DFT results

formula	symmetry	system	method	result
tetragonal zirconium titanium silicide (ZrTi₂Si₂)	No. 127	-	SG4	atomic volume 16 Å^3/atom
monoclinic Sn₂Ge₂SSe₇	No. 6	point defect Ga(Ge) (next to 2 S and 4 Se), substituted fraction x = 1/4	vdW-DF2	energy of substitution -0.5 eV
monoclinic sodium yttrium silver selenide (NaY₂AgSe₄)	No. 10	point defect Cd(Ag), substituted fraction x = 1/4	MS0	calculated maximum bandgap in the neighbourhood of the Fermi energy 1.651 eV; calculated energy of the lowest unoccupied state relative to the highest occupied state 0.000 eV
K2TaSnO6	Fm-3m	neutral O interstitial, 30-atom cell	r2SCAN	largest atomic shift in the host crystal 0.388 Å